Calculated properties

## non-crystalline In-Ga oxide of metal composition In:Ga = 1:1, Ga atom (bonded to 4 O; 2.98 Å from the defect) at an O vacancy holding two H (charge 0; as two H on metals; the missing O was bonded to 3 Ga; nearest metals Ga at 1.6 Å, Ga at 2.1 Å, Ga at 2.4 Å, In at 3.3 Å and Ga at 3.4 Å)
DFT-r2SCAN results
remark: not checked against measurements; a learned potential made the glass; includes a lasting rearrangement of the glass; with the core hole its sign may differ
Ga 1s binding energy shift in the initial-state approximation, relative to the Ga mean in the pristine film: 0.32 eV
change in the atom's initial-state Ga 1s binding energy on introducing the defect: -0.15 eV

## non-crystalline In–Ga–Zn oxide with [In]:[Ga]:[Zn] = 5:1:6, Ga atom (neighbours O at 1.85, 1.86 and 1.91 Å; H at 1.55 Å; nearest metal Zn at 2.96 Å; 1.55 Å from the defect) at an O vacancy holding two H (charge 0; as one H on metal and a hydroxyl; the missing O was bonded to 2 In and 1 Ga; nearest metals Ga at 1.9 Å, In at 2.3 Å, In at 2.5 Å, Zn at 3.2 Å and Zn at 3.8 Å)
DFT-r2SCAN results
remark: not checked against measurements; a learned potential made the glass; it may ionize in a larger cell; with the core hole its sign may differ
Ga 1s binding energy shift in the initial-state approximation, relative to the Ga mean in the pristine film: 0.42 eV
change in the atom's initial-state Ga 1s binding energy on introducing the defect: 0.20 eV

## non-crystalline In-Ga oxide of metal composition In:Ga = 1:5, Ga atom (neighbours O at 1.80, 1.84, 1.84 and 1.85 Å; nearest metal Ga at 2.90 Å; 2.68 Å from the defect) at an O vacancy (charge +2; the missing O was bonded to 3 Ga; nearest metals Ga at 2.1 Å, Ga at 2.3 Å, Ga at 2.7 Å, Ga at 2.7 Å and Ga at 3.8 Å)
DFT-r2SCAN results
remark: not checked against measurements; a learned potential made the glass; without the cell's charged background, about 0.2 eV higher per unit of positive charge; with the core hole its sign may differ
Ga 1s binding energy shift in the initial-state approximation, relative to the Ga mean in the pristine film: 0.36 eV
change in the atom's initial-state Ga 1s binding energy on introducing the defect: 0.78 eV

## non-crystalline Ga-Zn oxide of metal composition Ga:Zn = 5:1, Ga atom (bonded to 4 O; 3.74 Å from the defect) at an O vacancy (charge 0; the missing O was bonded to 3 Ga and 1 Zn; nearest metals Ga at 1.4 Å, Ga at 1.8 Å, Zn at 2.6 Å, Ga at 2.8 Å and Ga at 3.5 Å)
DFT-r2SCAN results
remark: not checked against measurements; a learned potential made the glass; includes a lasting rearrangement of the glass; with the core hole its sign may differ
Ga 1s binding energy shift in the initial-state approximation, relative to the Ga mean in the pristine film: 0.18 eV
change in the atom's initial-state Ga 1s binding energy on introducing the defect: 0.02 eV

## non-crystalline Ga-Zn oxide of metal composition Ga:Zn = 1:1, Ga atom (bonded to 4 O; 3.64 Å from the defect) at an O vacancy holding one H (charge +1; as H on metal; the missing O was bonded to 1 Ga and 3 Zn; nearest metals Zn at 1.7 Å, Zn at 2.0 Å, Ga at 2.1 Å, Zn at 2.9 Å and Ga at 3.4 Å)
DFT-r2SCAN results
remark: not checked against measurements; a learned potential made the glass; without the cell's charged background, about 0.2 eV higher per unit of positive charge; with the core hole its sign may differ
Ga 1s binding energy shift in the initial-state approximation, relative to the Ga mean in the pristine film: -0.34 eV
change in the atom's initial-state Ga 1s binding energy on introducing the defect: 0.07 eV

## amorphous Ga2O3, Ga atom (with a share of the trapped electrons; neighbours O at 1.81, 1.85 and 2.02 Å; nearest metal Ga at 2.40 Å; 1.7 Å from the defect) at an O vacancy with one H 2.3 Å away (charge -1; as H on metal; the missing O was bonded to 3 Ga; the metals nearest to the vacant site are Ga at 1.0 Å, Ga at 1.7 Å, Ga at 3.0 Å, Ga at 3.5 Å and Ga at 3.6 Å)
DFT-r2SCAN results
remark: not checked against measurements; a learned potential made the glass; metals trap two of the electrons; includes a lasting rearrangement of the glass; without the cell's charged background, about 0.2 eV higher per unit of positive charge; with the core hole its sign may differ
Ga 1s binding energy shift in the initial-state approximation, relative to the Ga mean in the pristine film: -0.34 eV
change in the atom's initial-state Ga 1s binding energy on introducing the defect: -0.20 eV

## amorphous In-Ga oxide (In:Ga = 1:2), Ga atom (bonded to 4 O; to 5 O without the defect; 2.19 Å from the defect) at an O vacancy (charge +2; the missing O was bonded to 1 In and 2 Ga; nearest metals In at 2.1 Å, Ga at 2.2 Å, Ga at 2.4 Å, Ga at 3.0 Å and Ga at 3.7 Å)
DFT-r2SCAN results
remark: not checked against measurements; a learned potential made the glass; includes a lasting rearrangement of the glass; without the cell's charged background, about 0.2 eV higher per unit of positive charge; with the core hole its sign may differ
Ga 1s binding energy shift in the initial-state approximation, relative to the Ga mean in the pristine film: 0.24 eV
change in the atom's initial-state Ga 1s binding energy on introducing the defect: 0.58 eV

## non-crystalline Ga-Zn oxide of metal composition Ga:Zn = 1:5, Ga atom (bonded to 4 O; 2.79 Å from the defect) at an O vacancy holding two H (charge 0; as two H on metals; the missing O was bonded to 2 Ga and 1 Zn; nearest metals Ga at 1.8 Å, Zn at 2.0 Å, Ga at 2.8 Å, Zn at 3.2 Å and Zn at 3.3 Å)
DFT-r2SCAN results
remark: not checked against measurements; a learned potential made the glass; includes a lasting rearrangement of the glass; with the core hole its sign may differ
Ga 1s binding energy shift in the initial-state approximation, relative to the Ga mean in the pristine film: 0.25 eV
change in the atom's initial-state Ga 1s binding energy on introducing the defect: 0.23 eV

## non-crystalline Ga-Zn oxide of metal composition Ga:Zn = 2:1, Ga atom (bonded to 4 O; 3.61 Å from the defect) at an O vacancy holding one H (charge -1; as H on metal; the missing O was bonded to 2 Ga and 1 Zn; nearest metals Ga at 1.7 Å, Zn at 2.0 Å, Ga at 2.5 Å, Zn at 3.0 Å and Ga at 3.1 Å)
DFT-r2SCAN results
remark: not checked against measurements; a learned potential made the glass; metals trap two of the electrons; without the cell's charged background, about 0.2 eV higher per unit of positive charge; with the core hole its sign may differ
Ga 1s binding energy shift in the initial-state approximation, relative to the Ga mean in the pristine film: 0.21 eV
change in the atom's initial-state Ga 1s binding energy on introducing the defect: -0.01 eV

## non-crystalline In–Ga–Zn oxide with [In]:[Ga]:[Zn] = 2:3:1, Ga atom (bonded to 4 O; 3.24 Å from the defect) at interstitial H (charge +1; as a hydroxyl; nearest metals Ga at 2.4 Å, Ga at 2.5 Å, Ga at 3.2 Å, Ga at 3.2 Å and In at 3.5 Å)
DFT-r2SCAN results
remark: not checked against measurements; a learned potential made the glass; includes a lasting rearrangement of the glass; without the cell's charged background, about 0.2 eV higher per unit of positive charge; with the core hole its sign may differ
Ga 1s binding energy shift in the initial-state approximation, relative to the Ga mean in the pristine film: 0.27 eV
change in the atom's initial-state Ga 1s binding energy on introducing the defect: 0.16 eV

## low-density non-crystalline InGaZnO₄ (mass density 4.75 g/cm³), Ga atom (bonded to 5 O; to 4 O without the defect; 3.49 Å from the defect) at interstitial H (charge -1; as a hydroxyl; nearest metals Zn at 2.6 Å, Zn at 2.7 Å, In at 3.0 Å, Ga at 3.5 Å and In at 3.8 Å)
DFT-r2SCAN results
remark: not checked against measurements; a learned potential made the glass; the structure isn't a minimum in HSE06; metals trap two of the electrons, and in HSE06 such forms are almost never as stable as charge +1; includes a lasting rearrangement of the glass; without the cell's charged background, about 0.2 eV higher per unit of positive charge; with the core hole its sign may differ
Ga 1s binding energy shift in the initial-state approximation, relative to the Ga mean in the pristine film: -0.08 eV
change in the atom's initial-state Ga 1s binding energy on introducing the defect: -0.06 eV

## non-crystalline In–Ga–Zn oxide with [In]:[Ga]:[Zn] = 1:3:6, Ga atom (bonded to 4 O; 3.51 Å from the defect) at an O vacancy (charge +2; the missing O was bonded to 2 Ga and 1 Zn; nearest metals Ga at 1.6 Å, Ga at 2.0 Å, Zn at 2.4 Å, Ga at 3.3 Å and Zn at 3.3 Å)
DFT-r2SCAN results
remark: not checked against measurements; a learned potential made the glass; includes a lasting rearrangement of the glass; without the cell's charged background, about 0.2 eV higher per unit of positive charge; with the core hole its sign may differ
Ga 1s binding energy shift in the initial-state approximation, relative to the Ga mean in the pristine film: -0.49 eV
change in the atom's initial-state Ga 1s binding energy on introducing the defect: 0.04 eV